Simulation summary

According to r²SCAN, AlN(000-1) covered by Be has an interface energy of 1.79 J/m².

At the r²SCAN level, AlSb(001) covered by LaSn3 shows an interface energy of -0.07 J/m².

According to r²SCAN, InP(100) covered by Hf2Ga has an interface energy of -0.29 J/m².

At the r²SCAN level, NiGe on Ga2AsSb(110) shows an interface energy of 0.86 J/m².

According to r²SCAN, Si(100) covered by Ni2Si, with B segregated at the interface has an interface energy of 1.27 J/m².

According to r²SCAN, ZnO(10-10) covered by Ta2AlC has an interface energy of -2.24 J/m².

According to r²SCAN, c-BN(110) covered by Ag3Sn has an interface energy of 3.61 J/m².

According to r²SCAN, Ge(110) covered by LaSn3 has an interface energy of 0.36 J/m².

According to r²SCAN, GaN(10-10) covered by HfIr3 has an interface energy of 1.75 J/m².

At the r²SCAN level, GaN(10-10) covered by MoNi4 shows an interface energy of 2.42 J/m².

At the r²SCAN level, Si(100) covered by Ta2Si, with Ga segregated at the interface shows an interface energy of 1.40 J/m².

According to r²SCAN, Si(100) covered by TiZn3 has an interface energy of 0.21 J/m².

At the r²SCAN level, InAlAs2(110) covered by Ni2B shows an interface energy of 1.14 J/m².

At the r²SCAN level, Si(111) covered by TaV2 shows an interface energy of -0.14 J/m².

At the r²SCAN level, BP(001) covered by Ru2Si shows an interface energy of 1.29 J/m².

At the r²SCAN level, VPt3 on AlGaN2(000-1) shows an interface energy of 1.47 J/m².

According to r²SCAN, AlGaN2(10-10) covered by Ni4B3 has an interface energy of 1.67 J/m².

According to r²SCAN, Si(110) covered by Ti3Au has an interface energy of 0.27 J/m².

At the r²SCAN level, SiGe(100) covered by Ir2P shows an interface energy of 0.09 J/m².

At the r²SCAN level, Cr on AlAs(110) shows an interface energy of 1.83 J/m².

According to r²SCAN, Lu3Si5 on Ge(110) has an interface energy of 0.09 J/m².

At the r²SCAN level, AlGaAs2(110) covered by PdPb2 shows an interface energy of 0.70 J/m².

According to r²SCAN, 4H-SiC(000-1) covered by ScSi has an interface energy of 1.97 J/m².

According to r²SCAN, CdS(10-10) covered by Hf3Ge2 has an interface energy of -0.34 J/m².